Computed values

Compound; Space group; Case; Functional; Remark; Result
Pd5Au; C2/m; (010) surface, 8.3 Å film; HSE; doubtful: it includes the strain energy of another functional's geometry; surface energy 1.50 J/m²
AlGaInP3(110) slab; Cmc21, no. 36; 11.6 Å film; PBEsol+D3(BJ); -; ionization potential 5.38 eV
Ca2AgCu2; C2/c; -; GGA-PBEsol; -; lowest optical phonon at the zone centre (negative if imaginary) 78.44 cm⁻¹
Sc2GeN; P63/mmc; (11-20) surface, 8.0 Å film; optPBE-vdW; -; work function 3.26 eV
Bi2Sb2STe5; Cm, no. 8; two-dimensional crystal, 2 layers; rev-vdW-DF2; -; ionization potential 5.15 eV
Ga2Mg2Ca2Sr(11-20) slab; R-3m, no. 166; 4.8 Å film; BEEF-vdW; -; density of states within about 0.2 eV of the Fermi level 0.831 states/eV per atom
elpasolite AlNaRb2F6; -; vanadium at the Al position, 1 in 4; r²SCAN; -; "net spin moment of the cell 1.999 μB; largest spin moment on one atom 1.874 μB"
GaCoFeHf; F-43m, no. 216; Sn at the Ga position (Sn_Ga), 1 in 8; HSE; -; substitution energy 1.35 eV
TiSnSSe3; Pm; sheet, 2 layers; r2SCAN+D3(BJ); -; cleavage energy 0.34 J/m²
Pt3Sn2S3Se7; P3m1, no. 156; -; HSE; -; density of states within about 0.4 eV of the Fermi level 0.068 states/eV per atom
AlIn5P3As3; P1, no. 1; N at the P position (N_P) (site 3 of 3), 1 in 6; GGA-PBEsol; -; substitution energy 0.66 eV
Hf2RuAu6; C2/m; (100) surface, 12.0 Å film; r²SCAN; -; calculated band gap 0.00 eV
ZnPt5Co4(110) slab; P4/mmm, no. 123; 5.7 Å film; GGA-PBEsol; -; net magnetic moment 0.96 μB per atom
NiRuTi2Sb2(110) slab; I-42d, no. 122; 6.3 Å film; r2SCAN+rVV10; -; ionization potential 4.25 eV
HfScTe4; P2/m, no. 10; Ti at the Hf position (Ti_Hf), 1 in 4; r2SCAN+D3(BJ); -; density of states within about 0.4 eV of the Fermi level 0.364 states/eV per atom
Cu3AgSb4S8; Pm; -; HSE; -; "hole mass (harmonic mean over directions) 1.821 m_e; energy of mixing from CuSbS2 and AgSbS2 in the Pnma structure 4.227 meV/atom"